[TASK] interstitial O near the interface of monoclinic HfO2(001) on amorphous SiO2, 0.3 Å into the monoclinic HfO2 from interface 2, bonded to 2 Si at charge +2, bonded to 2 Si at charge -2 (remark: one site in one model; shallow levels aren't counted; the defect moves or rebonds away from this site; its depth differs with its charge): stable charge with the Fermi level at the VBM of monoclinic HfO2 = 2 e, stable charge with the Fermi level at the CBM of monoclinic HfO2 = -2 e